DFT results

Formula & Case & Functional & Remark & Result \\
\hline
CN adlayer on the Si-terminated RhSi(011) surface (MnP-type structure, axes b < a < c) & slab cell with a surface area of 1.58 nm² & rev-vdW-DF2 & not checked against measurements; the surface itself rearranges; lies above a mixture of thinner and denser layers in rev-vdW-DF2 & mean formation energy per adsorbate (8.8 per nm², against CH4(g), NH3(g) and H2(g)) 2.80 eV \\
bare W(110) surface & S atom (bonded to 4 W of the surface) of reacted H2S (split into S (on W) and 2 × H (on W)), θ = 0.88 nm⁻² & RPBE ΔSCF on r2SCAN+rVV10 geometries & its lab check passed, but had no case like this; other products may be lower & core-level S 2p3/2 binding energy (from the Fermi level, calibrated to one measured line) 161.94 eV \\
gas-phase dissociative ionization e⁻ + Hf(OiPr)2 → Hf(OiPr)⁺ + OiPr + 2 e⁻ & - & B2GP-PLYP-D3(BJ)//ωB97X-D3(BJ) & not checked against measurements & thermochemical threshold energy at 0 K 11.25 eV \\
tetragonal P42/nmc HfO2 with La and Mo substituting 6.25% and 3.12% of the cations, respectively & zero external stress, random alloy modelled by one Hf29La2MoO64 SQS & r2SCAN+rVV10 & not checked against measurements; the tetragonal cell is distorted, and is tetragonal only on average & mean optical permittivity 4.84 \\
amorphous InGaZnO4 with 6.9 OH per nm² & reaction O-H* + O-AlMe2* → (O)2AlMe* + CH4 (later ligand exchange; following O-H* + AlMe3 → O-AlMe2* + CH4; the grafted Al is bonded to one O and one OH of the surface), 1.16 nm² cell & ωB97M-V//r2SCAN+rVV10 & r2SCAN+rVV10 missed its lab check on barriers; one patch of a glass that a learned potential made & activation barrier 1.12 eV; reverse barrier (from the adsorbed products) 1.74 eV \\
single Ta atom on free-standing ML 1H-WSe2 with one empty Se column & at the saddle point for penetration through the sheet & r2SCAN+rVV10 & - & deformation energy of the sheet 6.38 eV \\
H⁻ formation from gaseous TaHCl4 by electron-induced ion-pair dissociation, leaving TaCl4⁺ & - & B2GP-PLYP-D3(BJ)//ωB97X-D3(BJ) & not checked against measurements & thermochemical threshold energy at 0 K 8.96 eV \\
amorphous In-Ga-Zn-O (In:Ga:Zn = 1:1:2) & In atom (neighbours O at 2.08, 2.09, 2.23 and 2.37 Å; H at 1.73 Å; nearest metal Zn at 2.87 Å; 1.73 Å from the defect) at an O vacancy holding two H (charge 0; as two H on metals; the missing O was bonded to 1 In and 3 Zn; nearest metals Zn at 1.8 Å, In at 2.1 Å, Zn at 2.1 Å, Zn at 2.6 Å and Zn at 3.5 Å) & DFT-r2SCAN & not checked against measurements; a learned potential made the glass; with the core hole its sign may differ & initial-state In 1s binding-energy shift (relative to its element's mean in the defect-free film) 0.32 eV; initial-state In 1s binding-energy shift (relative to the same atom without the defect) 0.32 eV \\